Computed values

r2SCAN+U predicts that WNbO5 in C2/c has a mass density of 6.91 g/cc and an E_hull (compound itself excluded from the hull) of 32 meV per atom. r2SCAN+rVV10 predicts that Al3Sc9O2 in P-3m1 has a mass density of 3.38 g/cc, an E_hull (compound itself excluded from the hull) of 18 meV per atom, a cohesion energy of 5.12 eV per atom and a density of states at the Fermi level of 0.62 per eV per atom. r2SCAN gives Ni3MnZrSc in R3m a mass density of 7.13 g/cc, an E_hull (compound itself excluded from the hull) of 16 meV per atom, a cohesion energy of 4.87 eV per atom and a density of states at the Fermi level of 0.76 per eV per atom. r2SCAN gives Ru2Ba5O10 in P63/mmc a mass density of 6.31 g/cc, an E_hull (compound itself excluded from the hull) of 9 meV per atom and a cohesion energy of 5.36 eV per atom. r2SCAN gives Ga6Co7Zr4 in Im-3m a mass density of 7.98 g/cc, an E_hull (compound itself excluded from the hull) of 59 meV per atom, a cohesion energy of 4.68 eV per atom and a density of states at the Fermi level of 0.55 per eV per atom. r2SCAN+rVV10 predicts that GaHg2AgSe4 in I-4 has a mass density of 6.96 g/cc, an E_hull (compound itself excluded from the hull) of 19 meV per atom and a cohesion energy of 2.68 eV per atom. r2SCAN predicts that perovskite zinc metagermanate in Pnma has a mass density of 6.67 g/cc, an E_hull (compound itself excluded from the hull) of 100 meV per atom and a cohesion energy of 4.45 eV per atom. revTPSS gives ordered Zr0.5Ti2.5N2 in C2/m a mass density of 5.41 g/cc and a density of states at the Fermi level of 0.50 per eV per atom. optB86b-vdW predicts that Nd2O2Se (neodymium oxyselenide) in P-3m1 has a mass density of 6.84 g/cc and an E_hull (compound itself excluded from the hull) of -115 meV per atom. r2SCAN+rVV10 predicts that Hg2Cd2ZnTe5 in I-4m2 has a mass density of 6.63 g/cc, an E_hull (compound itself excluded from the hull) of 11 meV per atom and a cohesion energy of 2.20 eV per atom. r2SCAN gives Y8N7 in Fm-3m a mass density of 5.69 g/cc, an E_hull (compound itself excluded from the hull) of 20 meV per atom, a cohesion energy of 6.25 eV per atom and a density of states at the Fermi level of 0.16 per eV per atom. r2SCAN gives Ga3IrY4 in Pmm2 a mass density of 6.77 g/cc, an E_hull (compound itself excluded from the hull) of 36 meV per atom, a cohesion energy of 4.79 eV per atom and a density of states at the Fermi level of 0.77 per eV per atom.